First-principles data

[B3LYP-D4/C-PCM with no outer waters] aqueous-phase [Sr(C5H7O2)(OH)(H2O)5], distorted dodecahedral, singlet, ligand bound by 2 carbonyl O; ligand, in any protonation state: acetylacetonate: shortest bond length from Sr to the ligand's carbonyl O = 2.494 Å, longest bond length from Sr to the ligand's carbonyl O = 2.550 Å, bond distance between strontium and the hydroxyl oxygen = 2.525 angstrom, shortest Sr–O_w bond distance = 2.618 angstrom, maximum Sr–O(water) bond length = 2.825 angstrom